First-principles data

| compound | space group | case | functional | D(E) averaged from about 0.2 eV below to about 0.2 eV above EF [states/eV per atom] | total energy per atom referenced to zero strain [meV per atom] | average in-plane normal stress (+ tensile, − compressive) [GPa] |
|---|---|---|---|---|---|---|
| ScTe | No. 194 | (0001) biaxial strain, ε = +2% | r2SCAN | 0.609 | 5.467 | 1.718 |